Computed values

AlN (space group P63mc), cleavage on the (0001) plane, wurtzite structure, cut between atomic planes 1.90 Å apart, with Al outermost on one side and N on the other by r2SCAN meta-GGA => unrelaxed separation energy at an opening displacement of 1.4 Å 5.830 J/m^2, unrelaxed separation energy at an opening displacement of 1.9 Å 7.057 J/m^2, unrelaxed separation energy at an opening displacement of 2.6 Å 7.670 J/m^2, unrelaxed separation energy at an opening displacement of 3.6 Å 7.847 J/m^2
GaN (space group P63mc), cleavage through a sheet of P on N sites in the (10-10) plane, wurtzite structure, 1.51 P per nm² or 1 per 4 primitive cells of the plane, neutral cell, cut between atomic planes 1.84 Å apart, with Ga and N outermost on both sides by r2SCAN meta-GGA => unrelaxed cleavage energy at full separation 4.487 J/m^2
CoSi2 (space group Fm-3m), cleavage through a sheet of interstitial B in the (111) plane, fluorite-type structure, 2.05 B per nm² or 1 per 4 primitive cells of the plane, neutral cell, cut between atomic planes 1.53 Å apart, with Si outermost on both sides by r2SCAN meta-GGA => unrelaxed cleavage energy at full separation 3.194 J/m^2
cubic cobalt monosilicide (space group P213), cleavage fracture on (100) planes, B20 structure, cut between atomic planes 1.28 Å apart, with Co and Si outermost on both sides by r2SCAN meta-GGA (remark: r2SCAN probably overstates the clean faces' magnetism) => unrelaxed separation energy at an opening displacement of 0.15 Å 0.169 J/m^2, unrelaxed separation energy at an opening displacement of 0.3 Å 0.571 J/m^2, unrelaxed separation energy at an opening displacement of 0.45 Å 1.073 J/m^2, unrelaxed separation energy at an opening displacement of 0.49 Å 1.213 J/m^2, unrelaxed separation energy at an opening displacement of 0.6 Å 1.594 J/m^2, unrelaxed separation energy at an opening displacement of 0.8 Å 2.239 J/m^2
tetragonal intermetallic FeNi (space group P4/mmm), cleavage fracture on (001) planes, L10 structure, cut between atomic planes 1.77 Å apart, with Ni outermost on one side and Fe on the other by DFT (PBEsol) => unrelaxed separation energy at an opening displacement of 0.15 Å 0.158 J/m^2, unrelaxed separation energy at an opening displacement of 0.3 Å 0.540 J/m^2, unrelaxed separation energy at an opening displacement of 0.45 Å 1.048 J/m^2, unrelaxed separation energy at an opening displacement of 0.6 Å 1.616 J/m^2, unrelaxed separation energy at an opening displacement of 0.8 Å 2.369 J/m^2, unrelaxed separation energy at an opening displacement of 1.05 Å 3.213 J/m^2
hexagonal zinc (space group P63/mmc), cleavage fracture on (11-20) planes, cut between atomic planes 1.30 Å apart by r2SCAN meta-GGA => unrelaxed separation energy at an opening displacement of 0.15 Å 0.078 J/m^2, unrelaxed separation energy at an opening displacement of 0.3 Å 0.259 J/m^2, unrelaxed separation energy at an opening displacement of 0.45 Å 0.490 J/m^2, unrelaxed separation energy at an opening displacement of 0.56 Å 0.672 J/m^2, unrelaxed separation energy at an opening displacement of 0.6 Å 0.739 J/m^2, unrelaxed separation energy at an opening displacement of 0.8 Å 1.060 J/m^2
monoclinic gallium oxide (space group C2/m), cleavage fracture on (-201) planes, β-gallia-type structure, axes b < c < a, β = 104°, cut between atomic planes 1.07 Å apart, with Ga outermost on both sides by r2SCAN meta-GGA => unrelaxed separation energy at an opening displacement of 0.15 Å 0.205 J/m^2, unrelaxed separation energy at an opening displacement of 0.3 Å 0.648 J/m^2, unrelaxed separation energy at an opening displacement of 0.45 Å 1.172 J/m^2, unrelaxed separation energy at an opening displacement of 0.6 Å 1.697 J/m^2, unrelaxed separation energy at an opening displacement of 0.8 Å 2.340 J/m^2, unrelaxed separation energy at an opening displacement of 1.05 Å 3.014 J/m^2